DFT results

Within GGA-PBEsol, the (100) facet of RuVO₄ (ruthenium vanadium oxide) in Cmmm, orthorhombic (6.5 Å slab) is found to have a density of states within about 0.2 eV of the Fermi energy of 0.468 states/eV per atom.

A two-dimensional structure of W₂NbS₅Se in Cm, monoclinic (1-layer slab) was studied in PBE+D3(BJ), where its formation energy equals -0.85 eV atom⁻¹.

ZrHfS₃Te in Cm, monoclinic was studied in r²SCAN+D3(BJ), where its a-axis length equals 14.11 angstrom, its unit-cell parameter b equals 3.717 angstrom, its c equals 6.454 angstrom, its mass per unit volume equals 5.433 g/cm^3, its average nearest-neighbor distance equals 2.598 angstrom and its β (conventional cell) equals 117.0 deg.

Within HSEsol, the SiGe(010) surface in Cm, monoclinic (7.9 Å layer with hydrogen surface passivation) is found to have a calculated Eg of 1.80 eV. In the lab, Si0.5Ge0.5 (alloy, amorphous) shows an optical gap of 1.43 eV (film, hydrogenated a-Si,Ge:H, about 50 at.% Ge, magnetron sputtered, Tauc plot).

Within r²SCAN+D3(BJ), a neutral Sb interstitial (Sbᵢ) in Bi₂Sb₂STe₅ in Cm, monoclinic (30-atom simulation cell) is found to have a calculated largest spacing between adjacent energy levels near the Fermi level of 0.458 eV and a calculated electronic gap between occupied and empty levels of 0.000 eV.

Within RPBE, a neutral As monovacancy (V_As) (next to 4 In) in GaIn₅P₄As₂ in P1, triclinic (24-atom simulation cell) is found to have a calculated electronic gap between occupied and empty levels of 0.000 eV.

Within PW91, the (100) surface of Ti2SiGe3 in C2 (6.5 Å film) is found to have a density of states within about 0.2 eV of the Fermi energy of 0.683 states/eV per atom.

Within PW91, the (001) surface of eta-AuSn4 in Ccce (6.6 Å film) is found to have an electron work function of 4.00 eV.

Within GGA-PBE, a neutral Sc monovacancy (V_Sc) (next to 4 Al, 3 Cu and 1 Ir) in Sc-Ir-Cu-Al compound Sc₄IrCuAl₂ in R3̄m, rhombohedral (in-plane biaxial strain of +0.5%, (0001) orientation (pseudocubic {111}), 32-atom simulation cell, elemental phases as reference) is found to have a formation energy E_f of 1.65 eV.

Within SevenNet-0 (machine-learned potential), the B1 gallium nitride(001) surface (12.7 Å slab) is found to have a surface energy γ of 0.56 J/m^2.

the CsCl-type potassium chloride(110) surface (10.8 Å slab) was studied in HSE06@PBE, where its ionization potential (IP) equals 6.58 eV. Experimentally, KCl (Fm-3m) has an ionisation energy of 8.72 eV (photoelectric threshold).

Within GGA-PBEsol, the WC-type tantalum nitride(112̄0) surface (8.8 Å slab) is found to have a density of states within about 0.2 eV of the Fermi energy of 0.503 states/eV per atom.

Within r²SCAN, the (110) surface of chalcopyrite AgInS2 in I-42d (8.4 Å film) is found to have an ionization potential (IP) of 6.09 eV.

Ga on the Cd site (Ga_Cd) in Ni₂CdO₄ (nickel cadmium oxide) in I4₁/a, tetragonal (on 1 of 4 sublattice sites) was studied in GGA-PBEsol, where its a-axis length equals 5.853 angstrom, its c equals 8.561 angstrom, its mean distance between the dopant and its 4 nearest neighbours equals 1.890 angstrom and its atomic volume change ΔΩ/Ω0 equals -2.714 %.

Within HSE06@PBE, the (112̄0) facet of HgZnS₂ (mercury zinc sulfide) in R3m, rhombohedral (4.0 Å slab) is found to have a calculated minimum direct band gap of 2.818 eV.

the Ti₂PBr(112̄0) surface in P6̄m2, hexagonal (6.7 Å slab) was studied in vdW-DF2, where its electron work function equals 3.67 eV.